First-principles data

crystal	symmetry	case	functional	remark	result	expt.
manganese bismuth indium telluride MnBiInTe4	No. 160	2D sheet, 2 layers	LDA	doubtful	work function 5.2 eV	-
barium calcium lead oxide BaCa2PbO	No. 123	-	SCAN	doubtful: it includes the strain energy of another functional's geometry	formation energy -1.6 eV/atom	-
ordered GeS0.5Se0.5	No. 11	-	rev-vdW-DF2	-	formation energy -0.3 eV/atom	-
SiO2	-	film, in (001) orientation,, about 9 Å thick, with Se for the outermost O	HSE06@PBE	-	electron affinity 3.7 eV	-
intermetallic Co2IrAl3	No. 164	-	GGA-PBEsol	-	formation energy -0.7 eV/atom	-
zinc tin arsenide ZnSnAs2	No. 156	-	GGA-PBE	doubtful	elastic constant C44 19.08 GPa; Poisson's ratio (Hill average) 0.281; longitudinal speed of sound in a polycrystal 3.990 km/s; transverse speed of sound in a polycrystal 2.201 km/s; elastic Debye temperature 245.7 K	ZnSnAs2 (I-42d): transverse speed of sound 2.49 km/s; ZnSnAs2 (chalcopyrite, I-42d): Debye temperature 271 K
NaSbTeSe	No. 10	-	MACE-MPA-0+D3(BJ) (machine-learned potential)	-	shear modulus (Hill average) 19.29 GPa; Young's modulus (Hill average) 49.13 GPa; highest zone-centre vibration of the computed cell 206.7 cm⁻¹; energy of mixing from NaSbTe2 and NaSbSe2 in the R-3m structure 22.08 meV/atom; Poisson's ratio (Hill average) 0.274; longitudinal speed of sound in a polycrystal 3.433 km/s	-
Zn4SeS3	P-43m	-	GGA-PBEsol	-	shear modulus (Hill average) 33.26 GPa; Young's modulus (Hill average) 86.96 GPa; elastic constant C11 102.8 GPa; elastic constant C12 61.53 GPa; elastic constant C44 45.79 GPa; Poisson's ratio (Hill average) 0.307	-
GeSb2Se4	No. 160	neutral oxygen interstitial (O_{i}), 28-atom cell, from the pure elements	rev-vdW-DF2	-	formation energy -0.7 eV	-
NaInSeTe	No. 12	(100) facet, 8.0 Å film	PET-OMAD-S (machine-learned potential)	-	surface energy 0.1 J/m2	-
rocksalt TiC	No. 225	(110) facet, 6.1 Å film	GGA-PBE	-	mean distance to the nearest neighbour 2.031 Å; distance between the film's outermost nuclei 4.464 Å; shortest distance between two atoms 2.009 Å	-
ordered Sn1.75Ge0.25SiC	No. 8	-	LAK	doubtful: it includes the strain energy of another functional's geometry	formation energy 0.4 eV/atom	-
indium gallium aluminum nitride In3GaAl2N6	No. 1	substitutional phosphorus on the nitrogen site (P_{N}) (site 2 of 6), 1 in 12	MACE-MPA-0 (machine-learned potential)	-	substitution energy 1.7 eV	-
intermetallic Au5CuSn6	No. 148	-	GGA-PBEsol	-	density of states within about 0.4 eV of the Fermi level 0.333 states/eV per atom	-
Si2CGe	No. 160	neutral antisite silicon on the carbon sublattice (Si_{C}), 28-atom cell	GGA-PBEsol	-	density of states within about 0.4 eV of the Fermi level 0.264 states/eV per atom	-
intermetallic CsHg2	No. 227	-	r²SCAN	doubtful	density of states within about 0.4 eV of the Fermi level 0.684 states/eV per atom	-